| Compound | Symmetry | Method | Energy of formation [eV/atom] |
|---|---|---|---|
| Al4BN4Sb | No. 160 | DFT (r2SCAN) | -0.93 |